Formula	Symmetry	Case	Functional	Remark	Result
CuFeBr$_{3}$I	P1, #1	substitutional sulfur on the bromine site (SBr) (site 2 of 3), site fraction 1/12	DFT (r2SCAN)	-	total spin magnetic moment of the cell 1 μB; maximum atom-resolved spin moment 3.760 μB
K2CuIrH6	P-3m1	neutral Cu vacancy, 60-atom cell	DFT (r2SCAN)	-	total spin magnetic moment of the cell 1 μB; maximum atom-resolved spin moment 0.294 μB
Mg$_{2}$SiO$_{4}$	Cmc2$_{1}$, #36	substitutional chromium on the magnesium site (CrMg) (4-fold site), site fraction 1/12	DFT (r2SCAN)	-	total spin magnetic moment of the cell 4 μB; maximum atom-resolved spin moment 3.228 μB
Li$_{4}$OsH$_{6}$	R$\bar{3}$c, #167	substitutional cobalt on the osmium site (CoOs), site fraction 1/4	MS1	-	total spin magnetic moment of the cell 1 μB; maximum atom-resolved spin moment 0.702 μB
Cu$_{2}$MnSiS$_{4}$	I$\bar{4}$2m, #121	substitutional gallium on the silicon site (GaSi), site fraction 1/5	vdW-DF2	-	total spin magnetic moment of the cell 24 μB; maximum atom-resolved spin moment 4.142 μB
zinc-blende BeSe	-	substitutional rhodium on the beryllium site (RhBe), site fraction 1/27	DFT (r2SCAN)	-	total spin magnetic moment of the cell 3 μB; maximum atom-resolved spin moment 1.624 μB
BaSbH	P1	Ge substituting for Sb (7-fold site), 1 in 12	DFT-LDA	doubtful	total spin magnetic moment of the cell 0.002 μB; maximum atom-resolved spin moment 0.000 μB
KAgZrF$_{6}$	P312, #149	neutral potassium self-interstitial ($\mathrm{K_{i}}$), 27-atom simulation cell	DFT (r2SCAN)	-	total spin magnetic moment of the cell 1 μB; maximum atom-resolved spin moment 0.154 μB
BaSr3O4	Pm-3m	As substituting for O (next to 6 Sr), 1 in 16	DFT (r2SCAN)	-	total spin magnetic moment of the cell 1 μB
Cs2MnCl6	Fm-3m	neutral Mn interstitial, 36-atom cell	hybrid DFT (HSE06)	-	total spin magnetic moment of the cell 19 μB; maximum atom-resolved spin moment 4.236 μB
Zr$_{2}$Ti$_{4}$CrN$_{7}$	I4/mmm, #139	substitutional manganese on the titanium site (MnTi) (site 1 of 2), 12.5% Mn-doped	hybrid DFT (HSE06)	not the ground state	total spin magnetic moment of the cell 9.269 μB; maximum atom-resolved spin moment 4.091 μB
MgLa$_{3}$AlS$_{7}$	P6$_{3}$, #173	substitutional chlorine on the sulfur site (ClS) (site 3 of 3), site fraction 1/14	optB88-vdW	doubtful	total spin magnetic moment of the cell 0.035 μB; maximum atom-resolved spin moment 0.006 μB
CaMoO4	C2/c	Sc substituting for Mo, 1 in 4	r2SCAN-L	-	total spin magnetic moment of the cell 3 μB; maximum atom-resolved spin moment 0.632 μB
CrPd$_{14}$Ga	P4/mmm, #123	neutral vacant palladium site (VPd) (site 1 of 5), 32-atom simulation cell	DFT (r2SCAN)	doubtful	total spin magnetic moment of the cell 3.409 μB
ZnN$_{6}$	C2, #5	substitutional fluorine on the nitrogen site (FN) (site 4 of 8), 2.78% F-doped	DFT (r2SCAN)	-	total spin magnetic moment of the cell 2 μB; maximum atom-resolved spin moment 0.614 μB
Ga$_{7}$AlP$_{8}$	Pm, #6	neutral hydrogen in an interstitial position ($\mathrm{H_{i}}$), 32-atom simulation cell	PBEsol+D3(BJ)	doubtful: the moment doesn't fit the electron count, so bands are partly filled on this k-mesh	total spin magnetic moment of the cell 0.853 μB; maximum atom-resolved spin moment 0.095 μB